Calculated properties

r2SCAN run on Pd5Se8 [F-43m] finished: ħω_p (intraband, unscreened) = 1.48 eV, energy of the lowest plasmon mode = 19.13 eV, −ε′/ε″ (633 nm) = 0.03, solar absorptance of an opaque sample = 46 %, luminous transmittance T_lum for a 10 nm thin film = 26 %, average interband dielectric loss factor ε″ over the 800–2500 nm band = 27
r²SCAN shifted to the HSE06 gap run on AlHgRbF6 [P312] finished: optical absorption edge at 1 μm⁻¹ (direct transitions only) = 5.71 eV, computed energy difference ΔE (absorption onset minus band gap) = 0.43 eV, optical absorption edge at 10 μm⁻¹ (direct transitions only) = 6.68 eV, direct absorption coefficient at 589 nm = 0.00 per μm, ideal solar conversion efficiency of a 0.5 micron thick PV cell without phonon-assisted absorption = 0.0 %